At the rVV10 level, cubic Kr (Fm-3m) shows a volume of 42.4 Å³/atom. At the MACE-MPA-0 (machine-learned potential) level, rhombohedral AcOH (R-3m) shows a volume of 18.2 Å³/atom. At the PET-OMat-S (machine-learned potential) level, orthorhombic Ir2Co3PtAl2 (Pmmm) (-0.5% biaxial strain parallel to (001)) shows a volume of 13.0 Å³/atom. At the PBEsol level, tetragonal Zr5Se4 (I4/m) shows a volume of 21.4 Å³/atom. At the SevenNet-l3i5 (machine-learned potential) level, La7O5F11 (C2) shows a volume of 15.7 Å³/atom. According to r2SCAN, tetragonal Mo2IrGe2 (P4/mbm) has a volume of 15.2 Å³/atom. At the HSE06 level, rhombohedral Cd6S5Te (R3) ([1-100] axis strained uniaxially by +1%) shows a volume of 27.1 Å³/atom. At the rev-vdW-DF2 level, monoclinic ZrGe2SSe5 (Cm) shows a volume of 24.0 Å³/atom.